Task: estimate the r²SCAN+rVV10 result for Tl2U2TiSe6 (space group C2/m).
Answer: average volume per atom 29.4 A^3/atom